Calculated properties

Task: estimate the r²SCAN+D3(BJ) result for MgNb2O6 (space group Amm2) (remark: doubtful).
Answer: electron effective mass 1.83 m_e

Task: estimate the DFT-PBEsol result for HgCdMgTe3 (space group #8).
Answer: electron effective mass 0.07 m_e

Task: estimate the DFT-PBEsol result for Sr2KO6I (space group #148).
Answer: electron effective mass 0.60 m_e

Q: What does r²SCAN+D3(BJ) give for Ca3AlGa2Si2NbO14 (space group C2) (remark: doubtful)?
A: The electron effective mass is 1.84 m_e.